Calculations on HfN3NbZr (space group I4mm) (-2% biaxial strain in the (110) plane) with DFT (PBEsol) (remark: doubtful: the average over energy may be far from the value at the Fermi level itself, and can even change the other way) yield a DOS near EF (about ±0.2 eV) of 0.358 states/eV per atom.
Calculations on O5V2 (space group I4/mmm) with RPBE yield a DOS near EF (about ±0.2 eV) of 0.290 states/eV per atom.
With DFT (PBE), we obtain for HfSi4Ti (space group Amm2) (-0.75% uniaxial strain along [100]) a DOS near EF (about ±0.2 eV) of 0.240 states/eV per atom, a strain energy of 0.695 meV/atom and a uniaxial stress σ (positive in tension) of -1.828 GPa.
With DFT-LDA, we obtain for CoNiPd (space group P3m1) a DOS near EF (about ±0.2 eV) of 1.226 states/eV per atom, a ⟨vF⟩ of 3.024 10⁵ m/s, a spin polarisation near the Fermi level of -69.89 % and a largest atomic spin magnetic moment of 1.780 Bohr magnetons.
Calculations on TiCrC2 (space group R-3m) (+0.8% biaxial strain in the (0001) plane) with DFT (PBEsol) yield a DOS near EF (about ±0.2 eV) of 0.517 states/eV per atom, a ⟨vF⟩ of 2.762 10⁵ m/s, a strain energy of 2.240 meV/atom and an avg. in-plane stress (+ = tension) of 4.915 GPa.
With DFT (PBE), we obtain for CaGe2 (space group I4/mmm) a DOS near EF (about ±0.2 eV) of 0.438 states/eV per atom, a ⟨vF⟩ of 8.650 10⁵ m/s, an isotropic shear modulus μ (Hill approximation) of 17.19 GPa, an isotropic Young's modulus in the Voigt–Reuss–Hill (VRH) scheme of 46.29 GPa, an energy per atom referenced to the R-3m structure of 181.4 meV/atom and a ν_VRH of 0.346.
Calculations on CoFeNbSi (space group F-43m) with rSCAN yield a DOS near EF (about ±0.2 eV) of 0.217 states/eV per atom, a ⟨vF⟩ of 2.831 10⁵ m/s, a spin polarisation near the Fermi level of 95.82 % and a largest atomic spin magnetic moment of 1.210 Bohr magnetons.
With DFT (PBEsol), we obtain for Ag2AlCo (space group P4/mmm) (at 6 GPa) (remark: doubtful) a DOS near EF (about ±0.2 eV) of 0.561 states/eV per atom.
Calculations on Al3Li (space group P63/mmc) with DFT (PBE) (remark: doubtful) yield a DOS near EF (about ±0.2 eV) of 0.353 states/eV per atom.
With DFT (PBEsol), we obtain for PdZnAl6 (space group Pmmm) (-2% uniaxial strain along [100]) a DOS near EF (about ±0.2 eV) of 0.330 states/eV per atom, a strain energy of 1.275 meV/atom and a uniaxial stress σ (positive in tension) of -1.508 GPa.
Calculations on HfGe2 (space group Cmcm) (+0.5% biaxial strain in the (001) plane) with DFT (PBEsol) yield a DOS near EF (about ±0.2 eV) of 0.268 states/eV per atom, a strain energy of 0.519 meV/atom and an avg. in-plane stress (+ = tension) of 1.058 GPa.
Calculations on Sn2Y (space group Fd-3m) with r2SCAN meta-GGA yield a DOS near EF (about ±0.2 eV) of 0.816 states/eV per atom.
With DFT (PBE), we obtain for Ba2O6TiW (space group P4/mmm) a DOS near EF (about ±0.2 eV) of 0.281 states/eV per atom.
Calculations on Mo5W (space group C2/m) (+3% biaxial strain in the (100) plane) with r2SCAN meta-GGA yield a DOS near EF (about ±0.2 eV) of 0.535 states/eV per atom, a strain energy of 37.75 meV/atom and an avg. in-plane stress (+ = tension) of 12.65 GPa.
With revTPSS, we obtain for Y4Pd4AlBi (space group P4/m) (+3% uniaxial strain along [100]) a DOS near EF (about ±0.2 eV) of 0.601 states/eV per atom.
With DFT (PBEsol), we obtain for Au3In3N2Sb2 (space group P4mm) a DOS near EF (about ±0.2 eV) of 0.414 states/eV per atom.
With DFT (PBE), we obtain for HfRh3 (space group Pm-3m) (at 15 GPa) a DOS near EF (about ±0.2 eV) of 0.782 states/eV per atom and a ⟨vF⟩ of 4.746 10⁵ m/s.
Calculations on fcc Ta with DFT (PBEsol) yield a DOS near EF (about ±0.2 eV) of 1.202 states/eV per atom, a ⟨vF⟩ of 5.714 10⁵ m/s and an energy relative to bcc of 265.7 meV/atom.
With RPBE, we obtain for NbS5Ta (space group I4mm) a DOS near EF (about ±0.2 eV) of 0.453 states/eV per atom.
Calculations on PtPdNi2 (space group C2/m) with r2SCAN meta-GGA yield a DOS near EF (about ±0.2 eV) of 0.664 states/eV per atom, a ⟨vF⟩ of 4.512 10⁵ m/s, a spin polarisation near the Fermi level of -51.83 % and a largest atomic spin magnetic moment of 0.943 Bohr magnetons.
Calculations on PtSiTa (space group F-43m) with LDA (VWN) yield a DOS near EF (about ±0.2 eV) of 1.182 states/eV per atom and a ⟨vF⟩ of 2.615 10⁵ m/s.
With DFT (PBE), we obtain for LaTm (space group P-6m2) a DOS near EF (about ±0.2 eV) of 4.574 states/eV per atom, a ⟨vF⟩ of 0.885 10⁵ m/s, a spin polarisation near the Fermi level of -70.06 % and a largest atomic spin magnetic moment of 1.255 Bohr magnetons.
Calculations on AuPt3 (space group Pm-3m) with DFT (PBEsol) yield a DOS near EF (about ±0.2 eV) of 1.102 states/eV per atom.
Calculations on AgCuNiSn (space group F-43m) with DFT-LDA yield a DOS near EF (about ±0.2 eV) of 0.393 states/eV per atom and a ⟨vF⟩ of 8.399 10⁵ m/s.
With SCAN, we obtain for a two-dimensional crystal of NbSe2 (+2% uniaxial strain along a shortest lattice vector, other dimensions held) a DOS near EF (about ±0.2 eV) of 0.909 states/eV per atom.
With DFT-LDA, we obtain for Ge2Ta (space group I4/mmm) a DOS near EF (about ±0.2 eV) of 0.281 states/eV per atom and a ⟨vF⟩ of 7.775 10⁵ m/s.
With DFT (PBEsol), we obtain for Cu3GaNi3Ta (space group Pmmm) (at 12 GPa) a DOS near EF (about ±0.2 eV) of 0.917 states/eV per atom.
With WC, we obtain for IrPtSi2 (space group P21/m) a DOS near EF (about ±0.2 eV) of 0.136 states/eV per atom.
Calculations on C3Si2Zn2 (space group R3m) with revTPSS yield a DOS near EF (about ±0.2 eV) of 0.158 states/eV per atom.
With DFT (PBE), we obtain for HfSi4Ti3 (space group Pmmm) (+1% biaxial strain in the (010) plane) a DOS near EF (about ±0.2 eV) of 0.531 states/eV per atom.
Calculations on HfSi4Ta2Ti (space group Pmmm) (at 20 GPa) with PW91 yield a DOS near EF (about ±0.2 eV) of 0.454 states/eV per atom.
Calculations on MnFe3 (space group R-3m) with DFT (PBE) yield a DOS near EF (about ±0.2 eV) of 1.123 states/eV per atom, a ⟨vF⟩ of 2.846 10⁵ m/s, a spin polarisation near the Fermi level of 48.30 % and a largest atomic spin magnetic moment of 2.024 Bohr magnetons.